DFT results

Formula  Case  Method  Remark  Core-level In 3d binding-energy shift (relative to its element's mean in the defect-free film) [eV]
a-InGaZnO (In:Ga:Zn = 1:3:2)  In atom (with a share of the trapped electrons; neighbours O at 2.07, 2.11, 2.14 and 2.50 Å; nearest metal Ga at 2.78 Å; 1.57 Å from the defect) at an O vacancy (charge 0; the missing O was bonded to 2 In and 1 Ga; nearest metals In at 1.6 Å, Ga at 1.9 Å, In at 2.0 Å, Ga at 3.2 Å and Ga at 3.2 Å)  LAK ΔSCF on r²SCAN geometries  not checked against measurements; a learned potential made the glass  -0.19
amorphous InGaZnO₄ cooled from the melt at 270 K/ps  In atom (with a share of the trapped electrons; neighbours O at 2.13 and 2.27 Å; H at 2.34 Å; nearest metal Zn at 2.58 Å; 2.34 Å from the defect) at an O vacancy holding one H (charge -1; as H on metal; the missing O was bonded to 2 In and 2 Zn; nearest metals Zn at 1.7 Å, Zn at 1.9 Å, In at 2.7 Å, In at 2.7 Å and Ga at 3.2 Å)  HSE06 ΔSCF on r²SCAN geometries  not checked against measurements; a learned potential made the glass; metals trap two of the electrons, and in HSE06 such forms are almost never as stable as charge +1; includes a lasting rearrangement of the glass; without the cell's charged background, about 0.2 eV higher per unit of positive charge  0.33